An In atom (bonded to 6 O; to 5 O without the defect; 3.91 Å from the defect) at interstitial H (charge -1; as a hydroxyl; nearest metals Zn at 2.4 Å, Ga at 2.4 Å, Zn at 2.6 Å, Ga at 2.9 Å and Zn at 3.2 Å) in amorphous In-Ga-Zn oxide (In:Ga:Zn = 1:3:6) was studied in LAK on r2SCAN geometries (remark: such values missed their lab check, which had only other elements; a learned potential made the glass; it may ionize in a larger cell; metals trap two of the electrons, and in HSE06 such forms are almost never as stable as charge +1), where its quadrupole coupling constant C_Q of ¹¹⁵In equals -364 MHz.
An In atom (bonded to 5 O at 2.09 to 2.17 Å) in a-In-Ga-O (cation ratio In:Ga = 1:1) (no defects, quench #4) was studied in r2SCAN (remark: such values missed their lab check, which had only other elements; a learned potential made the glass), where its quadrupole coupling constant C_Q of ¹¹⁵In equals 254 MHz and its quadrupolar asymmetry equals 0.13.
Within HSE06 on r2SCAN geometries, an In atom (bonded to 5 O; 3.60 Å from the defect) at an O vacancy holding two H (charge 0; as two H on metals; the missing O was bonded to 4 In; nearest metals In at 2.1 Å, In at 2.2 Å, In at 2.7 Å, In at 3.0 Å and In at 3.5 Å) in a-In-Zn-O (cation ratio In:Zn = 2:1) (remark: such values missed their lab check, which had only other elements; a learned potential made the glass; the structure isn't a minimum in HSE06) is found to have a quadrupole coupling constant C_Q of ¹¹⁵In of 380 MHz.
An In atom (bonded to 6 O; 3.86 Å from the defect) at an O vacancy holding two H (charge +2; as one H on metal and a hydroxyl; the missing O was bonded to 1 In, 1 Ga and 1 Zn; nearest metals Ga at 1.8 Å, Zn at 2.1 Å, In at 2.1 Å, Ga at 3.0 Å and Zn at 3.6 Å) in amorphous phase of In-Ga-Zn-O with 2:1:1 cation stoichiometry was studied in HSE06 on r2SCAN geometries (remark: such values missed their lab check, which had only other elements; a learned potential made the glass; includes a lasting rearrangement of the glass), where its quadrupole coupling constant C_Q of ¹¹⁵In equals 235 MHz.
Within LAK on r2SCAN geometries, an In atom (bonded to 6 O at 2.08 to 2.29 Å) in amorphous phase of In-Ga-Zn-O with 3:1:2 cation stoichiometry (no defects, quench #4) (remark: such values missed their lab check, which had only other elements; a learned potential made the glass) is found to have a quadrupole coupling constant C_Q of ¹¹⁵In of 189 MHz.
Within r2SCAN, an In atom (bonded to 6 O; 2.89 Å from the defect) at interstitial H (charge +1; as a hydroxyl; nearest metals In at 2.5 Å, In at 2.7 Å, Ga at 2.7 Å, In at 2.8 Å and In at 2.9 Å) in amorphous phase of In-Ga-Zn-O with 10:1:1 cation stoichiometry (remark: such values missed their lab check, which had only other elements; a learned potential made the glass; includes a lasting rearrangement of the glass; the sign means little, as η is near 1) is found to have a quadrupole coupling constant C_Q of ¹¹⁵In of 131 MHz and a quadrupolar asymmetry of 0.92.
Within LAK on r2SCAN geometries, an In atom (bonded to 5 O; 3.63 Å from the defect) at an O vacancy holding one H (charge -1; as H on metal; the missing O was bonded to 4 In; nearest metals In at 1.9 Å, In at 2.1 Å, In at 2.3 Å, In at 2.6 Å and Zn at 3.1 Å) in a-In-Zn-O (cation ratio In:Zn = 1:1) (remark: such values missed their lab check, which had only other elements; a learned potential made the glass; it may ionize in a larger cell; metals trap two of the electrons, and in HSE06 such forms are almost never as stable as charge +1) is found to have a quadrupole coupling constant C_Q of ¹¹⁵In of 187 MHz.
An In atom (bonded to 5 O at 2.04 to 2.18 Å) in amorphous form of In₂O₃ (no defects, quench #2) was studied in LAK on r2SCAN geometries (remark: such values missed their lab check, which had only other elements; a learned potential made the glass), where its quadrupole coupling constant C_Q of ¹¹⁵In equals 262 MHz.